Simulation summary

bare Ru(0001) surface, reaction HfCp(NMe2)3 → C11H22HfN3* + H* (by C-H scission; HfCp(NMe2)3 = (cyclopentadienyl)tris(dimethylamido)hafnium) at a full inhibitor layer of trimethoxy(propyl)silane (bound by Si(nPr)(OMe)3 → SiC6H15O3* + ½ H2; 1.9 per nm²), cell footprint 1.57 nm² by r2SCAN+rVV10 (remark: not checked against measurements; the inhibitors move aside, over an unknown barrier) → adsorbed-product state energy with respect to the isolated reactants 0.30 eV
bare Cu(111), reaction Ru(tmm)(CO)3 → Ru(tmm)(CO)2* + CO* (Ru(tmm)(CO)3 = tricarbonyl(trimethylenemethane)ruthenium) at a full inhibitor layer of 1,3-dimethylimidazol-2-ylidene (bound by IMe → C5H7N2* + ½ H2; 3.4 per nm²), 1.48 nm² cell by optB88-vdW//r2SCAN+rVV10 (remark: not checked against measurements) → adsorbed-product state energy with respect to the isolated reactants -0.22 eV
O-transfer step from adsorbed HCOOH to the Ir(111) surface, HCOOH* → CHOH* + O* by rev-vdW-DF2 (remark: not checked against measurements) → energy of reaction with all species adsorbed separately 0.15 eV
bare W(110) surface, reaction [C2H5O]* + HfCl4 → Cl* + [C2H5O]HfCl3 at a full inhibitor layer of ethanol (bound by EtOH → C2H5O* + ½ H2; 6.7 per nm²), cell footprint 1.48 nm² by optB88-vdW//r2SCAN+rVV10 (remark: not checked against measurements; the separated products may be too high) → reaction energy from the separated reactants to the separated products -0.49 eV